[DFT (r2SCAN)] monoclinic Pt₇Sm₃Sb₄ [#12]: Fermi-level DOS projected onto Sm 5d orbitals (per eV per Sm atom) = 0.43, Fermi-level DOS projected onto Pt 5d orbitals (per eV per Pt atom) = 0.34, Fermi-level DOS projected onto Sb 5s orbitals (per eV per Sb atom) = 0.036, Fermi-level DOS projected onto Sb 5p orbitals (per eV per Sb atom) = 0.41
[DFT (r2SCAN)] tetragonal InCu₂Sc₃ [#123]: Fermi-level DOS projected onto Sc 3d orbitals (per eV per Sc atom) = 0.89, Fermi-level DOS projected onto Cu 3d orbitals (per eV per Cu atom) = 0.12, Fermi-level DOS projected onto In 5s orbitals (per eV per In atom) = 0.023, Fermi-level DOS projected onto In 5p orbitals (per eV per In atom) = 0.28
[r2SCAN+rVV10] orthorhombic TcOCl₂ [#71]: Fermi-level DOS projected onto Tc 4d orbitals (per eV per Tc atom) = 1.22, Fermi-level DOS projected onto O 2p orbitals (per eV per O atom) = 0.20, Fermi-level DOS projected onto Cl 3p orbitals (per eV per Cl atom) = 0.11
[r2SCAN+U] orthorhombic MnAgO₃ [#65]: Fermi-level DOS projected onto Ag 4d orbitals (per eV per Ag atom) = 0.46, Fermi-level DOS projected onto Mn 3d orbitals (per eV per Mn atom) = 0.17, Fermi-level DOS projected onto O 2p orbitals (per eV per O atom) = 0.24